r²SCAN on r²SCAN+rVV10 geometries gives a surface Ru atom (bonded to O and 9 Ru, and to Cl of the adsorbate; 1.1 Å below the adsorbate-free surface's top heavy atom) beside reacted SiMe3Cl (split into C3H9Si (on O) and Cl (on Ru)) on Ru(0001)-(2×2) with 0.25 ML of O in hcp sites (adsorbed at an areal density of 0.99/nm²) (remark: other products may be lower) a Bader effective charge of ruthenium in the ground state of 0.31 e and a Bader charge of Ru with the core hole (hole charge included) of -0.01 e.